1. CuHPO4 (R-3): DFT-r2SCAN gap slope with pressure 15.3 meV/GPa, calculated gap slope with log volume -0.64 eV, calculated least direct gap slope with log volume -0.68 eV, log moment slope with log volume 0.04, hydrostatic bulk modulus 42.2 GPa
2. Sr4AlGe3 (Pmm2, #25): DFT-r2SCAN interband ε2 (3 eV) 11, interband ε2 (5 eV) 5.6
3. YAuTe2 (Cm, #8): r²SCAN+rVV10 distance to the next valence band 0.04 eV
4. ZrNb7 (R-3m, #166): DFT-r2SCAN unscreened plasma energy of free electrons 7.03 eV, least unscreened plasma energy over polarisations 6.96 eV, lowest plasmon 10.40 eV, plasmonic quality −ε1/ε2 at 633 nm 0.29, sunlight absorbed by an opaque piece 30 %, daylight through a 10 nm film 26 %
5. TlYbSe2 (R-3m, #166): r²SCAN+rVV10 shear modulus 24.4 GPa, Young's modulus 61.9 GPa, Poisson ratio 0.27, density 8.05 g/cm³, hydrostatic bulk modulus 44.3 GPa, universal anisotropy index 0.82
6. RhPdIn2 (P4/mmm, #123): DFT-r2SCAN colour CIELAB (L*) 70, colour CIELAB (a*) 6, colour CIELAB (b*) 2, colour CIELAB (C*) 6
7. Al5C3N (P63/mmc): r²SCAN + SOC valence spin splitting 0.00 meV, valence spin splitting coefficient α 0.00 eV Å, conduction spin splitting 0.00 meV, conduction spin splitting coefficient α 0.00 eV Å
8. C12H17N3O2S (P-1, #2): r²SCAN+rVV10 electrons per atom (filled shells, N 2p) 3.6, band centre from the valence band top (filled shells, N 2p) -4.07 eV, electrons per atom (filled shells, S 3p) 3.9, band centre from the valence band top (filled shells, S 3p) -2.68 eV
9. NaAgHfCl6 (P-31c): r²SCAN+rVV10 hole mass (in the ab plane) 14 m_e, hole mass (along c) 17 m_e
10. Ti2NiIr2AuAl2 (P-4m2): DFT-r2SCAN log moment slope with log volume 0.61, hydrostatic bulk modulus 202 GPa
11. C14H10CdN12S2 (P2_1/c, #14): r²SCAN+rVV10 bulk modulus 17 GPa
12. BiCdCl (Cm): r²SCAN shifted to the HSE06 gap + SOC calculated onset above band gap 0.14 eV, onset of direct absorption at 10 per μm 1.16 eV, direct absorption at 589 nm 22 per μm, efficiency of an ideal solar cell 0.5 μm thick by direct absorption 9.6 %
13. LiP5 (Pna2_1, #33): DFT-r2SCAN distance to the next valence band 0.00 eV
14. Sr2Y2Si2O (I4/mmm, #139): DFT-r2SCAN permittivity at 633 nm (ε1) 5.0, permittivity at 633 nm (ε2) 10
15. BaIrIn (P2_1/c, #14): DFT-r2SCAN interband ε2 (3 eV) 10, interband ε2 (5 eV) 5.0
16. KNiInF6 (P-31c, #163): r²SCAN+U electron effective mass 0.66 m_e